crystal & symmetry & functional & result \\
\hline
KTlRuO4 & P-1 & r2SCAN+rVV10 & mean Bader charge (K) 0.86 e; mean Bader charge (Tl) 0.81 e; mean Bader charge (Ru) 2.11 e; mean Bader charge (O) -0.94 e \\
U₃HfSb₅ & P6₃/mcm & r2SCAN+rVV10 & mean Bader charge (U) 1.39 e; mean Bader charge (Hf) 1.27 e; mean Bader charge (Sb) -1.09 e \\
SrYCoO₄ & C2 & r2SCAN+U & mean Bader charge (Sr) 1.57 e; mean Bader charge (Y) 2.21 e; mean Bader charge (Co) 1.49 e; mean Bader charge (O) -1.32 e \\
Sr₂MnSbO₆ & I4/m & r2SCAN+U & mean Bader charge (Sr) 1.63 e; mean Bader charge (Mn) 1.87 e; mean Bader charge (Sb) 3.05 e; mean Bader charge (O) -1.36 e \\
Co4RuGa5 & P4/mmm & r2SCAN meta-GGA & mean Bader charge (Co) -0.31 e; mean Bader charge (Ru) -0.62 e; mean Bader charge (Ga) 0.37 e \\
GdCo₄B & P6/mmm & r2SCAN meta-GGA & mean Bader charge (Gd) 1.48 e; mean Bader charge (Co) -0.24 e; mean Bader charge (B) -0.52 e \\
CsNa₂Ca₂F₇ & I4/mmm & r2SCAN meta-GGA & mean Bader charge (Cs) 0.91 e; mean Bader charge (Na) 0.90 e; mean Bader charge (Ca) 1.66 e; mean Bader charge (F) -0.86 e \\
LaZnGa2 & Cmcm & r2SCAN meta-GGA & mean Bader charge (La) 1.36 e; mean Bader charge (Zn) -0.27 e; mean Bader charge (Ga) -0.54 e \\